When Ba2Si3Ge (space group Imm2) is calculated with DFT (PBEsol), the N(E) within ~0.4 eV of EF is 0.510 states/eV per atom and the energy relative to the composition-weighted average of BaSi₂ and BaGe₂ in their P6/mmm forms is 13.40 meV/atom. We ran HSE12s on Fe substituting for Mn in MnRu2Sb (space group Fm-3m) (1 in 8) and found that its N(E) within ~0.4 eV of EF is 0.273 states/eV per atom, its electron spin polarization in an energy window around EF is 43.54 %, its total spin magnetic moment of the cell is 34.77 μB and its max. atomic spin moment ms is 4.328 μB. When tetragonal Mg₄Ag₃Ga (space group P4/mmm) is calculated with MS1, the N(E) within ~0.4 eV of EF is 0.294 states/eV per atom. We ran hybrid DFT (HSE06) on a Co-on-Nb substitution (Co_Nb) (12-fold site) in tetragonal Nb₅Se₄ (space group I4/m) (1 in 15) and found that its N(E) within ~0.4 eV of EF is 0.399 states/eV per atom, its electron spin polarization in an energy window around EF is -1.68 %, its total spin magnetic moment of the cell is 1.026 μB and its max. atomic spin moment ms is 1.852 μB. When tetragonal Co₄Fe₃Ni (space group P-4m2) is calculated with hybrid DFT (HSE06), the N(E) within ~0.4 eV of EF is 0.358 states/eV per atom, the electron spin polarization in an energy window around EF is -47.88 % and the max. atomic spin moment ms is 3.120 μB. We ran r2SCAN-L on Ta3NbV2C6 (space group P4mm) and found that its N(E) within ~0.4 eV of EF is 0.468 states/eV per atom. We ran hybrid DFT (HSE06) on a Sr-on-La substitution (Sr_La) in tetragonal Ca₃LaPd₄ (space group P4/mmm) (1 in 4) and found that its N(E) within ~0.4 eV of EF is 0.288 states/eV per atom. We ran BLYP on rhombohedral Pd₃AuSn₂Sb₆ (space group R-3) and found that its N(E) within ~0.4 eV of EF is 0.450 states/eV per atom. We ran WC on an In-on-Ga substitution (In_Ga) (11-fold site) in tetragonal YZnGa₅ (space group P4/mmm) (1 in 20) and found that its N(E) within ~0.4 eV of EF is 0.349 states/eV per atom. When Y4InSe3 (space group I4/mmm) is calculated with DFT-LDA, the N(E) within ~0.4 eV of EF is 0.312 states/eV per atom. When an O-on-N substitution (O_N) (next to 1 Hf, 1 Ti and 4 Zr) in tetragonal ordered Hf₀.₂Zr₀.₆Ti₀.₂N (space group I4mm) (10% O) is calculated with r2SCAN+SOC, the N(E) within ~0.4 eV of EF is 0.366 states/eV per atom. We ran DFT (r2SCAN) on a neutral Ta vacancy (site 3 of 4) in Ta2NbCN2 (space group Cm) (36-atom cell) and found that its N(E) within ~0.4 eV of EF is 0.387 states/eV per atom. We ran BEEF-vdW on tetragonal NbW₃ (space group P4₂/mmc) and found that its N(E) within ~0.4 eV of EF is 0.670 states/eV per atom. When orthorhombic AlCoNiCu (space group Pmmm) is calculated with DFT (PBEsol), the N(E) within ~0.4 eV of EF is 0.850 states/eV per atom, the electron spin polarization in an energy window around EF is -39.24 % and the max. atomic spin moment ms is 0.758 μB. We ran vdW-DF-cx on orthorhombic FeCoSi (space group Pnma) and found that its N(E) within ~0.4 eV of EF is 0.995 states/eV per atom, its electron spin polarization in an energy window around EF is -40.74 % and its max. atomic spin moment ms is 1.944 μB. We ran hybrid DFT (HSE06) on an In-on-Zn substitution (In_Zn) (7-fold site) in hexagonal La₂Zn₆Ge₃ (space group P-62m) (1 in 18) and found that its N(E) within ~0.4 eV of EF is 0.168 states/eV per atom. We ran HSE12 on P substituting for Si (site 4 of 5) in Mo3Si5C8 (space group R3m) (20% P) and found that its N(E) within ~0.4 eV of EF is 0.292 states/eV per atom. When a Pt-on-Au substitution (Pt_Au) in hexagonal SrAu₂Ga (space group P6₃/mmc) (1 in 16) is calculated with mBEEF, the N(E) within ~0.4 eV of EF is 0.421 states/eV per atom. We ran OFR2 on a neutral P vacancy (site 2 of 2) in Zr4P3S (space group R-3m) (32-atom cell) and found that its N(E) within ~0.4 eV of EF is 0.528 states/eV per atom. When hexagonal SrRhAs (space group P6₃/mmc) is calculated with DFT (r2SCAN), the N(E) within ~0.4 eV of EF is 0.763 states/eV per atom. We ran GFN1-xTB (tight binding) on a S-on-Se substitution (S_Se) in hexagonal Zr₂Se (space group P6₃/mmc) (1 in 8) and found that its N(E) within ~0.4 eV of EF is 4.240 states/eV per atom. We ran hybrid DFT (HSE06) on orthorhombic Ni₂AgIn₃ (space group Cmmm) and found that its N(E) within ~0.4 eV of EF is 0.329 states/eV per atom. When rhombohedral SmTlS₂ (space group R-3m) is calculated with DFT (r2SCAN) (remark: doubtful: the cells may be in different spin or electronic states, so their differences needn't come from the stated change), the N(E) within ~0.4 eV of EF is 0.814 states/eV per atom and the electron spin polarization in an energy window around EF is 84.41 %. We ran DFT-LDA on a neutral vanadium-site vacancy (v_V) (site 1 of 2) in trigonal HfNb₃V₂N₆ (space group P3m1) (48-atom cell) and found that its N(E) within ~0.4 eV of EF is 0.398 states/eV per atom.